With DFT-r2SCAN, we obtain for Ga3AlP4 (space group I212121) a calculated widest gap near the Fermi level of 1.891 eV and a calculated gap between filled and empty levels of 1.891 eV. With DFT (LDA), we obtain for the Cs2ZrCl4Br2 (001) surface (space group C2/m, monoclinic) (d_slab = 12.2 Å) an ionization energy of 6.64 eV. Calculations on a neutral vacant P site (Va_P) (next to 4 Ga) in ordered Ga3.5Al0.5N3P (space group P3m1, trigonal) (48-atom host supercell, chemical potentials taken from the elemental phases) with DFT-r2SCAN yield a formation energy of -0.29 eV. With DFT-HSE06, we obtain for Cs2SnBr3ClI2 (space group Fmm2, orthorhombic) a mean distance from Cl to its nearest neighbour of 2.464 Å.